Task: estimate the RPBE//PBE0-D3(BJ) result for the gas-phase reaction Ni(dmap)2 → NiH(dmap) + CH3N(CH3)CH2C(CH3)O (dmap: 1-dimethylamino-2-propoxide) (remark: not checked against measurements; a ground state's spin is unsure).
Answer: reaction enthalpy at 298 K 162.9 kJ/mol

Task: estimate the CCSD(T)//ωB97X-D3(BJ) result for the reaction of SiH3N(CH3)2 with HI to form SiH2IN(CH3)2 and H2 in the gas phase.
Answer: enthalpy of reaction at 298 K -88.2 kJ/mol

Q: What does rev-vdW-DF2//PBE0-D3(BJ) give for the gas-phase reaction Cu(dmap)2 → CuH(dmap) + CH3N(CH3)CH2C(CH3)O (dmap: 1-dimethylamino-2-propoxide) (remark: not checked against measurements)?
A: The reaction enthalpy at 298 K is 175.2 kJ/mol.

Task: estimate the ωB97M-V//PBE0-D3(BJ) result for the gas-phase reaction TaF4(NMe2) → TaHF4 + MeN=CH2 (remark: not checked against measurements).
Answer: reaction enthalpy at 298 K 213.1 kJ/mol, Gibbs free energy of reaction at 298 K and 1 bar 164 kJ/mol, Gibbs free energy of reaction at 500 K and 1 bar 129 kJ/mol and Gibbs free energy of reaction at 700 K and 1 bar 94 kJ/mol

Task: estimate the ωB97M-V//ωB97X-D3(BJ) result for the gas-phase abstraction SiH2Cl2 + Cl → SiHCl2 + HCl.
Answer: enthalpy of reaction at 298 K -45.3 kJ/mol, Gibbs free energy change for the reaction at 100 °C and 1 bar -57.1 kJ/mol, Gibbs free energy change for the reaction at 200 °C and 1 bar -60.2 kJ/mol, Gibbs free energy change for the reaction at 300 °C and 1 bar -63.3 kJ/mol and Gibbs free energy change for the reaction at 400 °C and 1 bar -66.3 kJ/mol

Q: What does PW6B95-D3(BJ)//ωB97X-D3(BJ) give for the gas-phase reaction HfCl4 + cyclo[OSiH2OSiH2OSiH2] → Hf(OSiH2OSiH2OSiH2Cl)Cl3 (second reactant: a molecular model of a siloxane ring of three Si; surface modeled: silica) (remark: not checked against measurements; the new group bends back onto the metal, which a surface may not allow)?
A: The enthalpy of reaction at 298 K is -31.1 kJ/mol.

Q: What does r2SCAN-D4//ωB97X-D3(BJ) give for the reaction of MoCl4 with CH3OH to form Mo(CH3O)Cl3 and HCl in the gas phase (remark: the same calculation in ωB97M-V missed its lab check on transition metals' reaction enthalpies)?
A: The enthalpy of reaction at 298 K is 13.7 kJ/mol.

Task: estimate the ωB97M(2)//PBE0-D3(BJ) result for the gas-phase reaction CH2CHNH2 → CH2CH + NH2 (remark: not checked against measurements).
Answer: reaction enthalpy at 298 K 435.3 kJ/mol

Q: What does r2SCAN-D4//PBE0-D3(BJ) give for the gas-phase reaction WO2Cl2 + H2 → WO2HCl + HCl (remark: not checked against measurements)?
A: The reaction enthalpy at 298 K is 128.8 kJ/mol.

Q: What does r2SCAN-D4//ωB97X-D3(BJ) give for WF6 + BCl3 → WClF5 + BCl2F (gas-phase ligand exchange) (remark: not checked against measurements)?
A: The enthalpy of reaction at 298 K is -22.7 kJ/mol.

Task: estimate the r2SCAN+rVV10//PBE0-D3(BJ) result for the gas-phase reaction Pt(MeCp)(CH3)3 → Pt(MeCp)(CH2)(CH3) + CH4 (remark: not checked against measurements).
Answer: reaction enthalpy at 298 K 85.6 kJ/mol

Q: What does PBE0-D3(BJ)//ωB97X-D3(BJ) give for the gas-phase insertion Pt(CH3)3Cp + SiH2 → Pt(SiH2CH3)(CH3)2Cp (remark: the same calculation in ωB97M-V missed its lab check on transition metals' reaction enthalpies)?
A: The enthalpy of reaction at 298 K is -365.3 kJ/mol.

Task: estimate the PBE0-D3(BJ)//ωB97X-D3(BJ) result for Co(CH2CHCH2)(CO)3 + Al(CH3)2Cl → CoCl(CO)3 + Al(CH2CHCH2)(CH3)2 (gas-phase ligand exchange) (remark: not checked against measurements).
Answer: enthalpy of reaction at 298 K 88.8 kJ/mol

Q: What does ωB97M-V//ωB97X-D3(BJ) give for the gas-phase abstraction Ta((CH3)3CN)(N(CH3)2)3 + H → Ta(CH3C(CH2)(CH3)N)(N(CH3)2)3 + H2 (remark: this method missed its lab check on transition metals' reaction enthalpies)?
A: The enthalpy of reaction at 298 K is -0.7 kJ/mol, the Gibbs free energy change for the reaction at 100 °C and 1 bar is -14.4 kJ/mol, the Gibbs free energy change for the reaction at 200 °C and 1 bar is -18.3 kJ/mol, the Gibbs free energy change for the reaction at 300 °C and 1 bar is -22.5 kJ/mol and the Gibbs free energy change for the reaction at 400 °C and 1 bar is -26.7 kJ/mol.

Task: estimate the PW6B95-D3(BJ)//ωB97X-D3(BJ) result for the gas-phase protolysis Ir(MeCp)(chd) + CH3OH → Ir(CH3O)(chd) + MeCpH (MeCpH: 1-methylcyclopentadiene, chd: 1,3-cyclohexadiene) (remark: the same calculation in ωB97M-V missed its lab check on transition metals' reaction enthalpies).
Answer: enthalpy of reaction at 298 K 172.5 kJ/mol

Q: What does r2SCAN-D4//PBE0-D3(BJ) give for the gas-phase reaction GeH3(OiPr) → GeH3(OH) + propene (remark: not checked against measurements)?
A: The reaction enthalpy at 298 K is 65.3 kJ/mol.

Q: What does CCSD(T)//ωB97X-D3(BJ) give for the reaction of MoOCl4 with HCOOH to form MoO(HCOO)Cl3 and HCl in the gas phase (remark: the same calculation in ωB97M-V missed its lab check on transition metals' reaction enthalpies)?
A: The enthalpy of reaction at 298 K is -5.1 kJ/mol.

Q: What does PBE0-D3(BJ) give for the gas-phase reaction AlH(CH3)Cl → AlH(CH3) + Cl (remark: not checked against measurements)?
A: The reaction enthalpy at 298 K is 495.5 kJ/mol and the reaction entropy change, ΔSr, at 298 K and 1 bar is 123 J/(mol K).

Task: estimate the optB88-vdW//PBE0-D3(BJ) result for the gas-phase reaction Ir(EtCp)(cod) → Ir(EtCp) + cod (cod: 1,5-cyclooctadiene) (remark: not checked against measurements).
Answer: reaction enthalpy at 298 K 476.4 kJ/mol

Task: estimate the ωB97M-V//ωB97X-D3(BJ) result for the gas-phase protolysis Al(CH3)3 + CH3OH → Al(CH3O)(CH3)2 + CH4.
Answer: enthalpy of reaction at 298 K -145.6 kJ/mol, Gibbs free energy change for the reaction at 100 °C and 1 bar -138.1 kJ/mol, Gibbs free energy change for the reaction at 200 °C and 1 bar -136.0 kJ/mol, Gibbs free energy change for the reaction at 300 °C and 1 bar -133.7 kJ/mol and Gibbs free energy change for the reaction at 400 °C and 1 bar -131.4 kJ/mol

Task: estimate the PBE0-D3(BJ)//ωB97X-D3(BJ) result for the gas-phase reaction WCl5 + Si(OOH)(OSiH3)3 → W(OOSi(OSiH3)3)Cl4 + HCl (second reactant: a molecular model of a hydroperoxide; surface modeled: silica) (remark: not checked against measurements; the new group bends back onto the metal, which a surface may not allow; strong spin-orbit coupling is left out).
Answer: enthalpy of reaction at 298 K -29.5 kJ/mol

Task: estimate the PBE0-D3(BJ)//ωB97X-D3(BJ) result for the gas-phase ligand exchange TiI4 + SiH2Cl2 → TiHI3 + SiHCl2I (remark: not checked against measurements).
Answer: enthalpy of reaction at 298 K 97.1 kJ/mol

Q: What does ωB97M-V//PBE0-D3(BJ) give for the gas-phase reaction AlH2(CH3O) → AlH2 + CH3O (remark: not checked against measurements)?
A: The reaction enthalpy at 298 K is 483.8 kJ/mol.

Task: estimate the r2SCAN+rVV10//PBE0-D3(BJ) result for the gas-phase reaction CH3OH → HCHO + H2 (remark: not checked against measurements).
Answer: reaction enthalpy at 298 K 97.2 kJ/mol

Task: estimate the r2SCAN-D4//ωB97X-D3(BJ) result for the gas-phase reaction Ru(C2H5)Cp(CO) + SiF(OH)(OSiH3)2 → RuH(OSiF(OSiH3)2)(C2H5)Cp(CO) (second reactant: a molecular model of a silanol beside a fluoride; surface modeled: silica) (remark: not checked against measurements; a species has a lower, rearranged form).
Answer: enthalpy of reaction at 298 K -0.7 kJ/mol

Task: estimate the ωB97M-V//ωB97X-D3(BJ) result for the gas-phase reaction H2O + SiCl(OSiH3)3 → HCl + Si(OH)(OSiH3)3 (second reactant: a molecular model of a chloride; surface modeled: silica) (remark: not checked against measurements).
Answer: enthalpy of reaction at 298 K -13.7 kJ/mol, Gibbs free energy change for the reaction at 100 °C and 1 bar -11.2 kJ/mol, Gibbs free energy change for the reaction at 200 °C and 1 bar -10.9 kJ/mol, Gibbs free energy change for the reaction at 300 °C and 1 bar -10.8 kJ/mol and Gibbs free energy change for the reaction at 400 °C and 1 bar -10.7 kJ/mol

Task: estimate the ωB97M-V//PBE0-D3(BJ) result for the gas-phase reaction Pb(OiPr)4 → PbH(OiPr)3 + Me2CO (remark: not checked against measurements).
Answer: reaction enthalpy at 298 K 38.1 kJ/mol, Gibbs free energy of reaction at 298 K and 1 bar -22 kJ/mol, Gibbs free energy of reaction at 500 K and 1 bar -65 kJ/mol and Gibbs free energy of reaction at 700 K and 1 bar -108 kJ/mol

Q: What does ωB97M(2)//PBE0-D3(BJ) give for the gas-phase reaction NH2CH2CH2NH2 → CH2CHNH2 + NH3 (remark: not checked against measurements)?
A: The reaction enthalpy at 298 K is 32.3 kJ/mol.

Q: What does ωB97M(2)//PBE0-D3(BJ) give for the gas-phase reaction Y(tBu)3 → YH(tBu)2 + Me2C=CH2 (remark: not checked against measurements)?
A: The reaction enthalpy at 298 K is 92.7 kJ/mol.

Task: estimate the CCSD(T)//ωB97X-D3(BJ) result for the gas-phase ligand exchange NbCl5 + Zn(C2H5)2 → Nb(C2H5)Cl4 + Zn(C2H5)Cl (remark: not checked against measurements).
Answer: enthalpy of reaction at 298 K -58.3 kJ/mol

Task: estimate the RPBE//PBE0-D3(BJ) result for the gas-phase reaction TaCp(CO)4 → Ta(CO)4 + Cp (remark: not checked against measurements).
Answer: reaction enthalpy at 298 K 412.9 kJ/mol

Task: estimate the r2SCAN+rVV10//PBE0-D3(BJ) result for the gas-phase reaction WBr3 → WBr2 + Br (remark: not checked against measurements; a ground state's spin is unsure).
Answer: reaction enthalpy at 298 K 373.9 kJ/mol